First-principles data

formula; system; method; remark; decadic logarithm of the rate coefficient in s⁻¹ for reaction out of the adsorbed state at 250 °C
amorphous Si₃N₄, surface groups: 4.3 NH₂/nm² + 4.3 NH/nm²; "reaction N-H* + Ru(tmm)(CO)3 → N-Ru(CO)3(tmm·H)* (Ru(tmm)(CO)3 = tricarbonyl(trimethylenemethane)ruthenium) at a full inhibitor layer of pivalic acid (bound by tBuCOOH + NH2* → C5H9O2* + NH3; 3.4 per nm²), less one molecule per cell,, 1.16 nm² slab cell, gas phase at 10 Pa"; transition-state theory on rev-vdW-DF2//r2SCAN+rVV10; "not checked against measurements; from a constrained structure, not a true saddle; its edge-sharing tetrahedra may be unusually reactive; one patch of a glass that a learned potential made; the slab has a lower form; with estimated vibrations"; -9.3
SiO₂(101) in the α-cristobalite phase functionalized with Si-H groups at 4.9 nm⁻²; reaction Si-H* + MoOCl4 → Si-(MoOCl4·H)*, 1.63 nm² slab cell, gas phase at 10 Pa; transition-state theory on ωB97M-V//r2SCAN+rVV10; "r2SCAN+rVV10 missed its lab check on sticking probabilities; with estimated vibrations"; -2.5